{"compound": "Cu5Fe2Cr3O10", "space_group": "C2/m", "method": "hybrid DFT (HSE06)", "formation energy [eV atom⁻¹]": -1.54}
{"compound": "Cs2Si2S5", "space_group": "I-42m", "method": "HSEsol", "formation energy [eV atom⁻¹]": -1.12}